* BiLa3O [Pm-3m, cubic]: r2SCAN+rVV10 volume 25.7 Å³ per atom